First-principles data

NbMn₂ Laves phase
functional: r2SCAN meta-GGA
highest spin moment in any atom-centred sphere: 2.98 μB
stabilization energy of the best altermagnetic state over the best competing magnetic state: -72 meV per magnetic atom

ScCo₂In (space group Pmma, #51)
functional: r2SCAN meta-GGA
highest spin moment in any atom-centred sphere: 1.90 μB
stabilization energy of the best altermagnetic state over the best competing magnetic state: -228 meV per magnetic atom